Calculated properties

Within MACE-MPA-0 (machine-learned potential), GaAlO3 (Cm) (ε_[001] = +3%, uniaxial) is found to have a strain energy of 6.737 meV per atom and an axial stress under uniaxial loading (tensile positive) of 6.942 GPa.